Calculated properties

| Formula | Space group | System | Theory | Remark | Surface energy relative to the bulk and H2 molecules [J/m²] |
|---|---|---|---|---|---|
| hexagonal-diamond Ge (11-20) | P6_3/mmc | 6.0-Å-thick slab passivated with hydrogen | DFT-LDA | doubtful: it includes the strain energy of another functional's geometry | 0.300 |
| zinc-blende SiGe (110) | - | 7.9-Å-thick slab passivated with hydrogen | PW91 | doubtful: it includes the strain energy of another functional's geometry | 0.103 |
| wurtzite SiC (10-10) | - | 10.7-Å-thick slab passivated with hydrogen | GGA-PBEsol | - | 0.010 |